DFT results

| crystal | symmetry | functional | remark | formation energy [eV atom⁻¹] |
|---|---|---|---|---|
| TiTaSTe₃ | P3m1, no. 156 | r2SCAN+rVV10 | - | -0.78 |
| Cu₂ScAlO₄ | R3̄m, no. 166 | MS-B86bl | doubtful: it includes the strain energy of another functional's geometry | -2.05 |
| YFeNi₄ | F4̄3m, no. 216 | RPA@PBEsol | doubtful: it includes the strain energy of another functional's geometry | -0.22 |
| W₂FePt₉ | P4/mmm, no. 123 | HSE | - | -0.26 |